DFT results

MACE-MPA-0 (machine-learned potential) run on MgGeTi2O6 (R3) (remark: doubtful: the cell and its end members may not have kept one structure) finished: enthalpy of mixing ΔH_mix from the R-3 end members MgTiO3 and GeTiO3 = 95.80 meV per atom